{"compound": "Rb3Pr2NdO6", "space_group": "C2/m, No. 12", "method": "HSE06", "remark": "4f levels left out", "calculated smallest direct gap [eV]": 4.84}
{"compound": "Cs3Au2Br11", "space_group": "P2_1/c, No. 14", "method": "HSE06", "calculated smallest direct gap [eV]": 2.23, "calculated Eg^SOC [eV]": 2.10, "calculated lowest direct energy gap with spin–orbit effects [eV]": 2.18}